First-principles data

- monoclinic HfO2 (P21/c), Sn on Hf's site next to Sr on Hf's site: HSE binding energy (positive if they attract) (Sn_Hf(0) + Sr_Hf(-2) → Sn_Hf–Sr_Hf(-2)) 0.20 eV
- monoclinic ordered Hf0.5Zr0.5O2 (Pc), Y-W pair (Y_Hf–W_Hf), chemically ordered alloy: HSE (remark: some electrons of W_Hf–Y_Hf(-5) may be the host's own; W_Hf–Y_Hf(-5) may not be converged; some electrons of W_Hf(-4) may be the host's own) binding energy (positive if they attract) (W_Hf(-4) + Y_Hf(-1) → W_Hf–Y_Hf(-5)) -0.30 eV
- m-ZrO2, Si-Cl pair (Si_Zr–Cl_O): PBE0 (remark: some electrons of Si_Zr(-2) may be the host's own) binding energy (positive if they attract) (Cl_O(+1) + Si_Zr(-2) → Cl_O–Si_Zr(-1)) 1.35 eV
- beta-Ga2O3 (C2/m), Ti-C pair (Ti_Ga–C_O): HSE (remark: C_O–Ti_Ga(+6) has rearranged away from the named sites; C_O–Ti_Ga(+6) may not be converged; the host may rearrange around C_O–Ti_Ga(+6); C_O(+5) may not be converged) binding energy (positive if they attract) (Fermi level at the host's own trapped hole's level) -1.39 eV
- alpha-Al2O3, Si-Mg pair (Si_Al–Mg_Al): PBE0 binding energy (positive if they attract) (Mg_Al(0) + Si_Al(+1) → Mg_Al–Si_Al(+1)) 0.22 eV, binding energy (positive if they attract) (Mg_Al(-1) + Si_Al(+1) → Mg_Al–Si_Al(0)) 0.55 eV, binding energy (positive if they attract) (Mg_Al(-1) + Si_Al(-1) → Mg_Al–Si_Al(-2)) -0.07 eV
- α-quartz SiO2 (P3221), vacancy-Mg pair (V_O–Mg_Si): r²SCAN (remark: the host may rearrange around Mg_Si–v_O(+2); a lower state of Mg_Si–v_O(+2) may be missing; Mg_Si–v_O(+2) may not be converged; the host may rearrange around Mg_Si(0)) binding energy (positive if they attract) (Mg_Si(0) + v_O(+2) → Mg_Si–v_O(+2)) 2.50 eV